Calculated properties

CoPtNi$_2$Si$_4$ (No. 25) | PET-OMat-S (machine-learned potential) | bulk modulus 181 GPa
Hg$_2$TeS (No. 123) | LDA | density of states within about 0.2 eV of the Fermi level 0.518 states/eV per atom | mean Fermi velocity 6.315 10⁵ m/s
Sc$_3$AsS (No. 11) | r2SCAN | formation energy -1.5 eV per atom
TaPd$_8$ (No. 139) | r2SCAN | density of states within about 0.2 eV of the Fermi level 0.699 states/eV per atom | shear modulus (Hill average) 67.62 GPa | Young's modulus (Hill average) 182.2 GPa | elastic constant C11 313.0 GPa | elastic constant C12 112.9 GPa | elastic constant C13 172.5 GPa